Compound & Space group & Functional & Remark & Result \\
\hline
ordered W$_{0.5}$Mo$_{0.5}$N & Imm2 & DFT (PBEsol) & doubtful: it includes the strain energy of another functional's geometry & ΔE relative to the P$\bar{6}$m2 ordered structure (25% unlike pairs) 2.745 meV per atom \\
TaSSe & P$\bar{6}$m2 & PBE+D3(BJ) & - & mean density of states in a window of roughly ±0.2 eV centred on E$_F$ 0.787 states/eV per atom \\
YPtAl & P$\bar{6}$2m & DFT (r2SCAN) & - & volume 19.6 Å3/atom \\
SnGe4O5 & I4/mmm & MACE-MPA-0 (machine-learned potential) & doubtful: it relaxed to a cell whose proportions differ from the given one's by over 8% & volume 16.2 Å3/atom \\